DFT results

Q: What does PBEsol give for BaCa₂PAs [P4mm, No. 99]?
A: The lowest optical-branch frequency at the BZ center (negative for an imaginary mode) is 37.20 1/cm.

Q: What does PBEsol give for palladium silicide (Pd₂Si) [Fm3̄m, No. 225] (under biaxial strain of +0.5% in the (001) plane)?
A: The lowest optical-branch frequency at the BZ center (negative for an imaginary mode) is 189.9 1/cm.